Computed values

compound & system & functional & remark & result \\
\hline
amorphous SiO2 with 4.1 OH per nm² & reaction Mo(CO)6 → Mo(CO)5* + CO at a full inhibitor layer of methanesulfonic acid (bound by MeSO3H + OH* → CH3SO3* + H2O; 3.4 per nm²), less one molecule per cell,, 1.45 nm² cell & r2SCAN+rVV10 & one patch of a glass that a learned potential made; the slab has a lower form & reacting Mo-O distance at the transition state 3.32 Å; reacting Mo-C distance at the transition state 3.67 Å \\
bare Co(0001) & reaction MoO2Cl2 → MoOCl2* + O* at a full inhibitor layer of acetylacetone (enol) (bound by Hacac → C5H7O2* + ½ H2; 2.7 per nm²), 1.47 nm² cell & r2SCAN+rVV10 & the inhibitors move aside, over an unknown barrier & reacting Mo-O distance at the transition state 2.83 Å; reacting Mo-Co distance at the transition state 2.74 Å; reacting O-Co distance at the transition state 1.88 Å \\
bare a-Al$_2$O$_3$ & reaction MoO2Cl2 → MoO2Cl* + Cl* at a full inhibitor layer of (dimethylamino)trimethylsilane (bound by SiMe3(NMe2) → SiC4H12N* + CH3*; 0.9 per nm²), slab cell with a surface area of 1.11 nm² & r2SCAN+rVV10 & one patch of a glass that a learned potential made & reacting Mo-O distance at the transition state 1.98 Å; reacting Cl-Al distance at the transition state 2.45 Å; reacting Mo-Cl distance at the transition state 3.11 Å \\
clean (110) facet of Mo & reaction [CH3O3S]* + Mo(CO)6 → [CH3O3S]Mo(CO)5* + CO at a full inhibitor layer of methanesulfonic acid (bound by MeSO3H → CH3SO3* + ½ H2; 5.9 per nm²), slab cell with a surface area of 1.54 nm² & r2SCAN+rVV10 & - & reacting Mo-O distance at the transition state 2.95 Å; reacting Mo-C distance at the transition state 3.00 Å \\